| Crystal | Space group | System | Theory | Remark | Result |
|---|---|---|---|---|---|
| BaCa₃Sr₄Cd₈ | R3m | - | HISS | doubtful | DOS within ~0.4 eV of E_F 0.651 states/eV per atom |
| NbRhP | Pnma | neutral Nb vacancy, 24-atom cell | HISS | - | DOS within ~0.4 eV of E_F 0.322 states/eV per atom |
| D022 niobium trialuminide | I4/mmm | gold on the niobium site (Au(Nb)), 1 out of 9 | HSE03 | - | DOS within ~0.4 eV of E_F 0.169 states/eV per atom |
| V6GaRh | Pm-3 | - | MS-PBEl | - | DOS within ~0.4 eV of E_F 1.013 states/eV per atom |
| Sr₂Au₃CuGa₄ | C222 | mercury on the gallium site (Hg(Ga)) (site 1 of 3), 1 out of 12 | optB88-vdW | - | DOS within ~0.4 eV of E_F 0.441 states/eV per atom |
| PtNi₃Si₅ | P3m1 | - | r²SCAN | - | DOS within ~0.4 eV of E_F 0.277 states/eV per atom |
| cubic Laves phase TiCo₂ | - | gallium on the cobalt site (Ga(Co)), x_Ga = 6.25% | MGGAC | - | DOS within ~0.4 eV of E_F 1.274 states/eV per atom |
| Ca2Mg6Y | P6/mmm | neutral Mg vacancy, 27-atom cell | HSE | - | DOS within ~0.4 eV of E_F 0.678 states/eV per atom |
| MgNi₄Zn | F4̄3m | gallium on the zinc site (Ga(Zn)), 1 out of 4 | SG4 | - | DOS within ~0.4 eV of E_F 0.962 states/eV per atom |
| Hf₃Zr₆Ti₃Fe₂Se₄ | P31m | - | mBEEF | - | DOS within ~0.4 eV of E_F 0.749 states/eV per atom |
| Hf₂Ta₃Nb₂C₇ | I4mm | - | r²SCAN | - | DOS within ~0.4 eV of E_F 0.287 states/eV per atom |
| Zr₄Ag₃Pd₅Sn₄ | P4̄3m | - | GGA-PBEsol | - | DOS within ~0.4 eV of E_F 0.349 states/eV per atom; highest Γ-point phonon frequency of the simulation cell 198.0 cm^-1 |
| Y₃Au₂Al₇ | R3̄m | lithium on the gold site (Li(Au)), x_Li = 16.7% | WC | - | DOS within ~0.4 eV of E_F 0.377 states/eV per atom |
| MnPt₅P | P4/mmm | neutral vacancy on the manganese sublattice (V(Mn)), 28-atom supercell | vdW-DF2 | - | DOS within ~0.4 eV of E_F 0.590 states/eV per atom; spin polarization near the Fermi level 26.18 %; net spin magnetization integrated over the cell 12.83 μB; maximum site-projected spin moment 3.797 μB |
| CaIr4Zn8 | I4/mmm | Au substituting for Ir, 25% Au | rMS-RPBEl | - | DOS within ~0.4 eV of E_F 0.397 states/eV per atom |
| Ti6CuSe2 | P-62m | - | r2SCAN+SOC | - | DOS within ~0.4 eV of E_F 0.666 states/eV per atom |
| rock-salt HfN | Fm-3m | Li substituting for Hf, 6.25% Li | WC | - | DOS within ~0.4 eV of E_F 0.286 states/eV per atom |
| MgLaPtGe₂ | I4̄m2 | neutral vacancy on the lanthanum sublattice (V(La)), 25-atom supercell | r2SCAN+SOC | - | DOS within ~0.4 eV of E_F 0.311 states/eV per atom |
| La₆RhSb₂ | P31m | bismuth on the antimony site (Bi(Sb)), 1 out of 6 | r²SCAN | - | DOS within ~0.4 eV of E_F 1.110 states/eV per atom |
| Y₄SeS₂ | R3̄m | - | HSE | - | DOS within ~0.4 eV of E_F 0.428 states/eV per atom |
| Nb₃CN₂ | R32 | neutral nitrogen-on-carbon antisite (N(C)), 48-atom supercell | r2SCAN+rVV10 | - | DOS within ~0.4 eV of E_F 0.338 states/eV per atom |
| fcc elemental iron | - | cobalt on a lattice site (Co(Fe)), x_Co = 12.5% | r2SCAN+rVV10 | - | DOS within ~0.4 eV of E_F 0.900 states/eV per atom; spin polarization near the Fermi level -72.24 %; net spin magnetization integrated over the cell 21.35 μB; maximum site-projected spin moment 2.899 μB |
| Ta₄CN₃ | P6̄m2 | oxygen on the nitrogen site (O(N)) (site 1 of 2), 1 out of 12 | BLYP | - | DOS within ~0.4 eV of E_F 0.295 states/eV per atom |
| TiNbSn4 | I4/mcm | Hf substituting for Nb, 1 in 4 | GGA-PBEsol | - | DOS within ~0.4 eV of E_F 0.727 states/eV per atom |
| Hf₈Ni₄As₃P | Cm | - | optB88-vdW | - | DOS within ~0.4 eV of E_F 0.671 states/eV per atom |
| Pt₂CuAl₃ | P4̄m2 | neutral aluminum-on-platinum antisite (Al(Pt)) (next to 6 Al and 2 Cu), 24-atom supercell | r²SCAN | - | DOS within ~0.4 eV of E_F 0.383 states/eV per atom |
| Ba2PtPdGa6 | R-3m | - | vdW-DF2 | - | DOS within ~0.4 eV of E_F 0.337 states/eV per atom |
| NbAu₈ | I4/mmm | - | r²SCAN | - | DOS within ~0.4 eV of E_F 0.633 states/eV per atom |
| NbPt₆In | P4/mmm | titanium on the niobium site (Ti(Nb)), 1 out of 4 | r2SCAN+SOC | - | DOS within ~0.4 eV of E_F 0.361 states/eV per atom |
| MnPd₉Au₂ | P4/mmm | nickel on the gold site (Ni(Au)), 1 out of 8 | r²SCAN | - | DOS within ~0.4 eV of E_F 0.892 states/eV per atom; spin polarization near the Fermi level -19.97 %; net spin magnetization integrated over the cell 27.38 μB; maximum site-projected spin moment 4.268 μB |
| La2PdCu3Al4 | P-4m2 | neutral La-on-Pd antisite, 40-atom cell | LDA | - | DOS within ~0.4 eV of E_F 0.619 states/eV per atom |
| Fe₃Co₅Pd₂ | P3m1 | - | HSE | - | DOS within ~0.4 eV of E_F 0.387 states/eV per atom; spin polarization near the Fermi level -42.07 %; maximum site-projected spin moment 3.296 μB |